Crystal, Symmetry, System, Theory, Remark, Result
GdScO2, R-3m, -, r²SCAN + SOC, -, magneto-crystalline anisotropy energy density K_MCA -1.00 MJ/m³; magnetic anisotropy energy (MAE) -0.44 meV per magnetic atom
Zn3In2Se6, R3, -, r²SCAN+rVV10, -, 1D u_rms(Zn) at 298 K 0.121 Å; 1D u_rms(In) at 298 K 0.113 Å; 1D u_rms(Se) at 298 K 0.107 Å
ScIrSi₃, "I4mm, tetragonal", -, r²SCAN, -, Ir quadrupolar coupling constant C_Q (absolute value) 172 MHz; highest NQR transition frequency for Ir 86.1 MHz
Mg₂MnHfO₆, "R3, rhombohedral", -, r²SCAN + SOC, -, orbital moment per Mn atom (M ∥ c) -0.019 μB; local orbital moment on Mn for spin quantisation along the a axis -0.018 μB
TaFe₂Ir, "P4/mmm, tetragonal", 193Ir Mössbauer parameters, r²SCAN, -, iridium quadrupole splitting Δ 0.84 mm/s; EFG V_zz (Ir) 5.44 ×10²¹ V/m²; η_Q(Ir) 0.00
BaRh(SO₄)₂, "P1̄, triclinic", -, r²SCAN, -, hole effective mass at 5 degrees from the crystallographic a direction 7.5 m_e; hole effective mass at 10° from the normal to the ac plane 44 m_e
CaTiIrO₆, "P3̄1c, trigonal", -, r²SCAN, -, EFG V_zz (Ir) 2.50 ×10²¹ V/m²; η_Q(Ir) 0.18; Ir quadrupolar coupling constant C_Q (absolute value) 49.3 MHz; highest NQR transition frequency for Ir 24.8 MHz
BaSr₄Ca₂, "C2/m, monoclinic", -, r²SCAN, -, product of resistivity and electron mean free path along the least favourable axis 326 ×10⁻¹⁶ Ω m²
AlP₁₋ₓSbₓ (x = 0.1875)/AlAs₁₋ₓPₓ (x = 0.125) on a (001) GaAs substrate, -, -, HSE06 + SOC, the electron barrier from the first layer into the second and hole barrier from the first layer into the second missed their lab checks, conduction band offset E_c(AlAs₀.₈₇₅P₀.₁₂₅) − E_c(AlP₀.₈₁₂₅Sb₀.₁₈₇₅) 0.218 eV
Mg₃Au₂Zn₃, "Cmcm, orthorhombic", -, r²SCAN, -, EFG V_zz (Au) -15.1 ×10²¹ V/m²; η_Q(Au) 0.99; Au quadrupolar coupling constant C_Q (absolute value) 200 MHz; highest NQR transition frequency for Au 115 MHz
Cu₃(CO₃)₂(OH)₂, "P2₁/c, monoclinic", at 300 K, r²SCAN, -, a-axis lattice thermal conductivity of a single 100 nm grain 3.0 W m⁻¹ K⁻¹; b-axis lattice thermal conductivity of a single 100 nm grain 2.9 W m⁻¹ K⁻¹; κ_L ∥ c (within one 100 nm grain) 3.1 W m⁻¹ K⁻¹
Nb₆FePt, "Pm3̄, cubic", -, r²SCAN, -, paramagnetic Curie temperature θ_p -347 K; maximum magnon propagation speed 49 km s⁻¹
LaAuO₃, "P2₁/m, monoclinic", 197Au Mössbauer parameters, r²SCAN, -, gold quadrupole splitting Δ 2.10 mm/s; EFG V_zz (Au) 18.5 ×10²¹ V/m²; η_Q(Au) 0.66
Ta₆Mo₅Ir, "Immm, orthorhombic", 193Ir Mössbauer parameters, r²SCAN, -, iridium quadrupole splitting Δ 0.41 mm/s; EFG V_zz (Ir) 2.68 ×10²¹ V/m²; η_Q(Ir) 0.03
Ba6PtP2, C2/m, -, r²SCAN+rVV10, -, "plasma energy ħω_p 1.08 eV; rms Fermi velocity ⟨v_F²⟩^(1/2) 2.71 ×10⁵ m/s; product of resistivity and mean free path 120 ×10⁻¹⁶ Ω m²; ħω_p,min 0.75 eV; largest principal value of ω_p 1.35 eV; resistivity × MFP along the best axis 74.8 ×10⁻¹⁶ Ω m²"
CaIrF₆, "R3̄, rhombohedral", 193Ir Mössbauer parameters, r²SCAN, -, Ir IS vs. Ir metal -1.76 mm/s; iridium quadrupole splitting Δ 7.09 mm/s; EFG V_zz (Ir) 46.0 ×10²¹ V/m²; η_Q(Ir) 0.00
CsPbPO₄, "Pnma, orthorhombic", at 300 K, r²SCAN, -, heat-capacity-weighted mean anharmonic linewidth relative to frequency (%) 5.3
Mg₃Ni₂Ga, "Fd3̄m, cubic", -, r²SCAN, -, lowest plasmon excitation energy 13.65 eV
β-Mg₂Si, -, "substitutional Gd impurity at the Mg site (GdMg), in the growth that favours it most", r²SCAN with HSE06 band edges, further charges may be stable, formation energy in the +1 charge state with the Fermi level at the valence band maximum 0.62 eV; formation energy in the 0 charge state with the Fermi level at the valence band maximum 1.17 eV
ZrRu₂, "Fd3̄m, cubic", -, r²SCAN + SOC, -, Ru orbital magnetic moment (spin quantization axis along [1 1̄ 1̄]) 0.021 μB; Ru orbital magnetic moment (spin quantization axis along [110]) 0.021 μB
TiS₂ (0001) (P3̄m1) with a Bi₂Te₂Se (0001) (R3̄m) overlayer, -, -, r²SCAN+rVV10 with HSE06 band edges, this method missed its lab check, valence band offset E_v(Bi₂Te₂Se) − E_v(TiS₂) 0.20 eV; conduction band offset E_c(Bi₂Te₂Se) − E_c(TiS₂) -0.17 eV
TlCeCu2F8, I422, -, r²SCAN+U shifted to the HSE06 gap, -, index of refraction n for 589 nm light 1.28
WFe₂Ni₂, "C2/m, monoclinic", -, r²SCAN + SOC, -, magneto-crystalline anisotropy energy density K_MCA 2.25 MJ/m³
a-In₁₃Te₈₇, -, -, r²SCAN, -, static relative permittivity 28.702